Simulation summary

ωB97M-V/SMD//B3LYP-D4 gives the intermediate in the aqueous cleavage of the Si-O bond of Si(CH3)2-O in the ring Si(CH3)2O(SiH2O) (a cluster model of a low-k organosilicate) by water (helped by H3PO4) (3 further explicit waters, etchant at 1 mol/L, associative path; at this point: adduct) a Si-O Wiberg bond order (bond to the leaving group) of 0.62, an intrinsic atomic orbital charge on the central Si of 1.65 e and an intrinsic atomic orbital charge on the leaving O of -0.97 e.
ωB97M-V/SMD//B3LYP-D4 gives the fourth intermediate in the aqueous cleavage of the Si-O bond of SiF3-OSiH3 (a cluster model of SiO2) by H3PO4 (1 further explicit water, etchant at 1 mol/L, associative path; at this point: adduct) a Si-O Wiberg bond order (bond to the leaving group) of 0.35, an intrinsic atomic orbital charge on the central Si of 1.97 e and an intrinsic atomic orbital charge on the leaving O of -0.81 e.